Computed values

Q: What does r²SCAN+U give for BeWO4 (beryllium tungsten oxide) (space group P-43m, cubic)?
A: The magnetization M is 0.00 μ_B/atom.

Q: What does r²SCAN give for MgSb2Se4 (space group R-3m, rhombohedral)?
A: The enthalpy of formation is -0.59 eV atom⁻¹.

Q: What does r²SCAN give for Hf3GeN (space group Cmcm, orthorhombic)?
A: The D_calc is 12.82 g/cm3, the decomposition energy ΔEd (compound minus competing phases) is -19 meV per atom, the cohesive energy per atom is 6.77 eV atom⁻¹ and the density of states at the Fermi level is 0.40 per eV per atom.

Q: What does r²SCAN give for CaCo2Si2 (calcium cobalt silicide) (space group I4/mmm, tetragonal) (spin-orbit: if heavy)?
A: The 300 K resistivity of 8-nm-wide square nanowires from r2SCAN, corrected for spin-orbit interaction where applicable is 21.3 μΩ-cm.

Task: estimate the linear response in r²SCAN result for intermetallic NdZn2Al2 (space group I4/mmm, tetragonal).
Answer: λe-ph 0.26

Task: estimate the r²SCAN result for intermetallic Sc2RhIr (space group Fm-3m, cubic).
Answer: magnetization M 0.00 μ_B/atom

Q: What does G₀W₀@r²SCAN, with spin-orbit coupling where it matters, at 300 K give for AgHg2AlTe4 (silver mercury aluminum telluride) (space group I-42m, tetragonal) (start: r²SCAN, carriers: electrons)?
A: The m*_DOS (electrons, G0W0) is 0.07 m_e.

Q: What does r²SCAN give for Mn3Co4Ge (manganese cobalt germanide) (space group I4/mmm, tetragonal)?
A: The shear modulus μ is 116 GPa and the modulus of elasticity is 293 GPa.